Simulation summary

Compound & Symmetry & Case & Functional & Remark & Result \\
\hline
dissociation of adsorbed Al(CH3CH(CH3)O)(CH3) into adsorbed Al(CH3CH(CH3)O) and CH3 on Al-terminated Al3Ti(110) & - & - & optB88-vdW//rev-vdW-DF2 & this method puts whole depositions too far uphill & reaction energy (each species adsorbed separately) 1.02 eV \\
clean (100) surface of TiN & - & reaction [C5H7O2]* + TiCl4 → Cl* + [C5H7O2]TiCl3* at a full inhibitor layer of acetylacetone (enol) (bound by Hacac → C5H7O2* + ½ H2; 3.4 per nm²), less one molecule per cell,, surface cell area 1.78 nm² & r2SCAN+rVV10 & not checked against measurements & reaction energy (from the separated reactants to the adsorbed products) -1.39 eV \\
amorphous InGaZnO4 of low density (5.53 g/cm³) & - & In atom (neighbours O at 2.05, 2.13, 2.16, 2.17 and 2.31 Å; nearest metal Ga at 3.10 Å; 2.26 Å from the defect) at an O vacancy (charge +2; the missing O was bonded to 2 In and 2 Ga; nearest metals In at 2.3 Å, Ga at 2.5 Å, In at 2.6 Å, Ga at 3.0 Å and Ga at 3.3 Å) & HSE06 ΔSCF on r2SCAN geometries & not checked against measurements; a learned potential made the glass; without the cell's charged background, about 0.2 eV higher per unit of positive charge & core-level In 3d binding-energy shift (relative to its element's mean in the defect-free film) 0.57 eV \\
tetragonal P42/nmc phase of HfO2 with Y (12.5% of cation sites) and Ce (6.25% of cation sites), charge-balanced by vacancies on 3.12% of the O sublattice & - & zero external stress, random alloy modelled by one Hf26Y4Ce2O62 SQS & DFT (r2SCAN) & not checked against measurements; the tetragonal cell is distorted, and is tetragonal only on average & mean optical permittivity 4.74 \\
SnO2(110) (rutile, clean surface) & - & surface O atom (bonded to 2 Sn, and to Mo of the adsorbate; level with the adsorbate-free surface's top heavy atom) beside the adsorbed product of the step MoO2Cl2 → MoO2Cl* + Cl*, areal coverage of 0.78 per square nanometer & HSE06 ΔSCF on r2SCAN+rVV10 geometries & its lab check passed, but had no case like this; the product may have lower forms & core-level O 1s binding energy (from the vacuum level of the adsorbate-free surface, calibrated to one measured line) 536.81 eV; core-level O 1s binding-energy shift (relative to the substrate's own line) -0.20 eV \\
gas-phase reaction GeMe4 → GeMe3 + Me & - & - & a collision-limit estimate on CCSD(T)//PBE0-D3(BJ) & not checked against measurements & log10 of an upper bound on the high-pressure rate constant in s⁻¹ (200 °C) -18.4; log10 of an upper bound on the high-pressure rate constant in s⁻¹ (300 °C) -11.9; log10 of an upper bound on the high-pressure rate constant in s⁻¹ (400 °C) -7.4 \\
corundum (Al2O3) & - & interstitial N, charge 0, spin 1/2, about C1 symmetry, nucleus: Al with 5 O at 1.80 to 2.00 Å and 1 N at 2.04 Å, 2.04 Å from the atom with the most spin & r2SCAN on HSE06 geometries & the isotropic part lacks core polarization & isotropic ²⁷Al hyperfine coupling a 47.6 MHz; axial ²⁷Al hyperfine coupling b (A∥ = a + 2b) 6.89 MHz \\
amorphous gallium-zinc oxide (2:1 Ga:Zn) & - & O atom (bonded to 2 Ga and 2 Zn; 3.89 Å from the defect) at an O vacancy (charge +2; the missing O was bonded to 2 Ga and 2 Zn; nearest metals Ga at 1.8 Å, Zn at 2.3 Å, Zn at 2.6 Å, Ga at 2.6 Å and Zn at 3.0 Å) & HSE06 on r2SCAN geometries & such values missed their lab check; a learned potential made the glass; includes a lasting rearrangement of the glass; the sign means little, as η is near 1 & quadrupole coupling C_Q of ¹⁷O -2.54 MHz \\
isolated I⁰–Lu⁰ atom pair & - & lowest state identified, spin-unrestricted SCF & scalar-relativistic LDA & unlike r2SCAN's & net number of unpaired spins (0.4 Å apart) 2; net number of unpaired spins (1 Å apart) 0.00; net number of unpaired spins (1.2 Å apart) 2; net number of unpaired spins (1.3 Å apart) 2; net number of unpaired spins (1.6 Å apart) 0.00 \\
gas-phase reaction Hf(MeCp)2(CH3)2 + SiH3NHSiH3 → Hf(N(SiH3)2)(MeCp)2(CH3) + CH4 & - & second reactant: a molecular model of an imide bridge; surface modeled: silicon nitride & r2SCAN-D4//ωB97X-D3(BJ) & not checked against measurements & reaction enthalpy at 298 K -128.2 kJ/mol \\
alpha-Ta & - & substitutional Zr atom & DFT-PBEsol & this method missed its lab check & relaxation volume 3.5 Å³; slope of the formation energy with tensile biaxial strain in the (110) plane -43 meV/%; slope of the formation energy with tensile strain under uniaxial stress along [100] -12 meV/% \\
Ga_Te in free-standing monolayer GaTe & - & - & rev-vdW-DF2 & not checked against measurements & formation energy when neutral (from solid Ga and solid Te) 2.09 eV; formation energy when neutral (Ga-rich) 1.51 eV; formation energy when neutral (Te-rich) 2.66 eV \\
reaction Ru(C2H5)Cp(CO)2* + O* → Ru(C2H4)Cp(CO)2* + OH* on Ru(10-15) precovered with 5.9 O per nm² & - & supercell area of 1.69 nm² & harmonic transition-state theory on rev-vdW-DF2 & this method missed its lab check on clean surfaces' barriers; the layer rearranges into a higher form than its reference, and a lower one may exist; the search may have missed a lower arrangement of the layer; may be too fast, as any rise to the separated fragments isn't counted & log10 of the forward rate constant in s⁻¹ (200 °C, per site at unit coverages) -5.7; log10 of the forward rate constant in s⁻¹ (300 °C, per site at unit coverages) -2.4; log10 of the forward rate constant in s⁻¹ (400 °C, per site at unit coverages) 0.0 \\
4H-SiC & No. 186 & interstitial H, 4H polytype, charge -1, C3v symmetry, atom: the defect's H, with 4 Si and 3 C as neighbours & DFT (r2SCAN) & - & single-atom (Einstein) wavenumber (stiffest axis, with all other atoms held) 1462 cm-1; single-atom (Einstein) wavenumber (middle axis, with all other atoms held) 1434 cm-1; single-atom (Einstein) wavenumber (softest axis, with all other atoms held) 1425 cm-1 \\
dried a-SiO2 with strained, exposed Si sites and 1.4 free OH/nm² & - & reaction [C6H5N]H* + HfCl4 → [C6H5N]HfCl3* + HCl at a full inhibitor layer of aniline (bound by aniline → C6H6N* + H*; 1.4 per nm²), less one molecule per cell,, surface cell area 1.45 nm² & rev-vdW-DF2//r2SCAN+rVV10 & not checked against measurements; one patch of a glass that a learned potential made; the slab has a lower form & reaction energy (from the separated reactants to the adsorbed products) 0.07 eV; reaction energy (from the separated reactants to the separated products) 0.47 eV \\
decomposition HCN* → CN* + H* over Si-terminated IrSi(011), indexed with b < a < c & - & - & rev-vdW-DF2 & this method missed its lab check & activation barrier from the adsorbed reactant 1.04 eV; energy of the transition state relative to the gas-phase reactant -0.25 eV \\
monoclinic ZrO2 & No. 14 & vacancy-F pair (V(O)–F(O)), charge 0, spin 1/2, on the O site with 4 Zr at a mean 2.21 Å and the O site with 3 Zr at a mean 2.09 Å, about C1 symmetry, nucleus: Zr with 7 O at 2.04 to 2.29 Å, 5.81 Å from the atom with the most spin & r2SCAN on HSE06 geometries & not checked against measurements & quadrupole coupling eQVzz/h of ⁹¹Zr -23.7 MHz \\
Ba-alloyed SrTiO3 perovskite with 3 Ba on the Sr sublattice per 4 formula units & - & lowest arrangement found, (111) film at -2% biaxial strain, space group Pm, pseudocubic axes a ≤ b ≤ c & r2SCAN+rVV10 & not checked against measurements; functionals disagree on how polar it is; for one orientation of the dopants; the cell is polar, so this may be a frozen ferroelectric's response; omits the quantum motion that keeps real SrTiO3 non-polar; includes local shifts around the defects & ionic polarization from formal charges 16.9 μC/cm² \\
the aqueous cleavage of the Si-F bond of Si(OH)3-F by H3PO4 & - & 3 further explicit waters, etchant at 1 mol/L, associative path & LC-ωPBE-D3(BJ)/SMD//B3LYP-D4 & this method missed its lab check & Gibbs energy of the reactant complex relative to the separated reactants (25 °C) 16.9 kJ/mol; Gibbs energy of the first transition state relative to the separated reactants (Si-O forms, 25 °C) 37.0 kJ/mol; Gibbs energy of the intermediate relative to the separated reactants (adduct, 25 °C) 25.3 kJ/mol; Gibbs energy of the second transition state relative to the separated reactants (Si-F breaks and H transfer, 25 °C) 67.2 kJ/mol; Gibbs energy of the product complex relative to the separated reactants (25 °C) 30.1 kJ/mol \\
Cu & No. 225 & carbon atoms inserted at random interstitial positions, defect-to-lattice-site ratio 2.9:100 & DFT-PBEsol & - & root-mean-square displacement of the atoms from their lattice sites 0.06 Å; largest principal strain against the perfect crystal at equal volume (in any cell, uncertain by up to 2 points) 0.2 %; mean number of Cu neighbors of an interstitial 6 \\
AlH(N(CH3)2) adsorbed on Al-terminated γ-TiAl(110) & - & - & optB88-vdW//rev-vdW-DF2 & the same calculation in rev-vdW-DF2 missed its lab check & formation energy (against Al(s), CH4(g), NH3(g) and H2(g)) 0.05 eV \\
β-phase Ga2O3 (C2/m) at a doping level of 3.2×10²¹ cm⁻³ (F substituting for 5.56% of the O atoms) & - & neutral dopants periodically arranged on C_s sites adjoining 3 Ga (including 1 tetrahedral), undoped lattice constants from r2SCAN, SOC omitted & LAK on r2SCAN geometries & the same calculation in HSE06 missed its lab check; another form is close in energy, and other methods may prefer it & computed change in the band gap on doping (between the host-like band edges) -0.164 eV \\
gas-phase dissociative ionization e⁻ + GaMe2(Me-amd) → GaMe2 + Me-amd⁺ (rearranged) + 2 e⁻ & - & Me-amd: N,N'-dimethylacetamidinato & B2GP-PLYP-D3(BJ)//ωB97X-D3(BJ) & not checked against measurements & thermochemical threshold energy at 0 K 12.44 eV \\
isolated Ag⁰–Os⁰ atom pair & - & lowest state identified, spin-unrestricted SCF & scalar-relativistic Hartree-Fock & unlike r2SCAN's & net number of unpaired spins (0.45 Å apart) 1; net number of unpaired spins (1.6 Å apart) 5; net number of unpaired spins (1.8 Å apart) 5; net number of unpaired spins (2 Å apart) 5; net number of unpaired spins (2.2 Å apart) 5; net number of unpaired spins (2.4 Å apart) 5 \\
cyclo[CCHCHCHCHCH] adsorbed on Mo(321) precovered with 7.2 C per nm² & - & supercell area of 1.11 nm² & optB88-vdW//rev-vdW-DF2 & the same calculation in rev-vdW-DF2 missed its lab check on clean surfaces; the surface itself rearranges; the layer rearranges into a higher form than its reference, and a lower one may exist & formation energy (against CH4(g) and H2(g)) 5.10 eV; change in adsorption energy from the clean surface (positive if weaker) 0.46 eV \\
additional calcium atom in an amorphous SiBCN matrix containing 8% hydrogen & - & charge state q = +2, lowest-energy site per supercell, averaged over supercells & DFT (r2SCAN) & the glass is a bond-switching model; the guest binds to a flaw of the glass in some cells & Bader charge of Ca 1.52 e; net spin moment 0 μB \\
Si(100)-(2×1), with one Br on each dimer atom & - & one impact of a neutral 5 eV H atom, incident along the normal, aimed at a point 0.1 Å from the highest Si atom, on a line that passes 0.77 Å from Br 2.1 Å above the top and 0.10 Å from Si at the top, slab at 0 K, at the moment of the greatest force on the projectile & r2SCAN molecular dynamics & one trajectory, not a mean & force on the projectile 25.3 eV/Å; distance from the projectile to the nearest Br atom 1.05 Å; depth of the projectile (below the host's highest atom, negative above it) -2.08 Å \\
TaNiGe & No. 62 & geometry optimized at the r²SCAN level, axis convention b < a < c & DFT-PBEsol & - & mean Fermi velocity 3.10 ×10⁵ m/s \\
t-phase Hf0.5Zr0.5O2 (P42/nmc) with 3.12% Sr (cation-site basis) and 1.56% compensating O vacancies (O-site basis) & - & in-plane cell vectors of the polar phase's (111) plane scaled by +3% biaxial strain, own orientation of lowest energy, one special quasi-random Zr16Hf15SrO63 cell & r2SCAN+rVV10 & not checked against measurements; the tetragonal cell is distorted, and is tetragonal only on average & shortest edge of the pseudocubic cell 5.128 Å; middle edge of the pseudocubic cell 5.154 Å; longest edge of the pseudocubic cell 5.235 Å \\
substitutional N on the O site in amorphous In-Ga-O (In:Ga = 2:1) & - & at an O site with original In–O bond lengths of 2.12, 2.15, 2.24 and 2.26 Å & hybrid DFT (HSE06) & a learned potential made the glass; not checked against measurements, and a related check on crystals missed; a single hole may be bound too weakly; one site in one model & transition level below conduction band (+1/0) 0.10 eV; transition level below conduction band (0/-1) 0.60 eV; transition level above valence band (+1/0) 2.28 eV; transition level above valence band (0/-1) 1.78 eV \\
ScAl7N8 & No. 8 & Ag atom occupying a Sc lattice site, chemically ordered alloy & hybrid DFT (HSE06) & - & zero phonon line (electron capture at charge -1) 2.76 eV; relaxation energy (electron capture at charge -1) 0.55 eV; mean phonon energy (electron capture at charge -1) 83 meV; lower bound on the Huang Rhys factor (electron capture at charge -1) 6.6; classical barrier to nonradiative capture (electron capture at charge -1) 2.22 eV; emission peak if radiative (electron capture at charge -1) 2.21 eV \\
the gas-phase dissociative ionization e⁻ + TeOCl2 → TeCl2⁺ + O + 2 e⁻ & - & - & PBE0-D3(BJ)//ωB97X-D3(BJ) & not checked against measurements & thermochemical threshold energy at 0 K 12.34 eV \\